Simulation summary

Within one-shot HSE06 on r2SCAN+rVV10 orbitals and geometries, an unsupported (110) nanosheet comprising 8 cationic layers of orthorhombic Pca21-Hf0.5Zr0.5O2 (c-axis polarization, plane-by-plane Hf/Zr alternation, top and bottom each with 3 NH in place of O per 37 Å² cell) (remark: not checked against measurements; sensitive to the arrangement of H) is found to have a change in ionisation energy from the bare film (from the bulk band edge, mean of both faces) of 0.01 eV. Within one-shot HSE06 on r2SCAN+rVV10 orbitals and geometries, a freestanding (101)-oriented tetragonal ZrO2 (P42/nmc) thin film with a thickness of 5 cation layers (Miller indices referred to a 3.6 × 3.6 × 5.2 Å cell, 3 HCl adsorbed per 45 Å² surface cell on each side) (remark: not checked against measurements; sensitive to the arrangement of H) is found to have a change in ionisation energy from the bare film (from the bulk band edge, mean of both faces) of 0.88 eV. Within one-shot HSE06 on r2SCAN+rVV10 orbitals and geometries, an unsupported (111) nanosheet comprising 4 cationic layers of orthorhombic Pca21-HfO2 (c-axis polarization, per 45 Å² cell: 1 extra OH⁻ on the positive side, 1 extra H⁺ on the negative side) (remark: not checked against measurements; sensitive to the arrangement of H) is found to have a change in ionisation energy from the bare film (from the bulk band edge, mean of both faces) of -0.59 eV. Within one-shot HSE06 on r2SCAN+rVV10 orbitals and geometries, an unsupported (001) slab of rutile TiO2 (space group P42/mnm) containing 10 cation layers (double-sided adsorption, 4 H2O per side per (2×2) cell of 84 Å²) (remark: not checked against measurements; sensitive to the arrangement of H) is found to have a change in ionisation energy from the bare film (from the bulk band edge, mean of both faces) of 0.63 eV.